Computed values

Q: What does PBEsol give for InGa2B2P5 in I-4m2?
A: The hole mass (harmonic mean over directions) is 0.227 m_e, the shear modulus (Hill average) is 63.30 GPa, the Young's modulus (Hill average) is 157.7 GPa, the elastic constant C11 is 192.4 GPa and the elastic constant C12 is 37.09 GPa.

Task: estimate the HSE06@PBE result for a BeCdZnSe3(11-20) slab in P3m1 (7.9 Å thick).
Answer: ionization energy 6.39 eV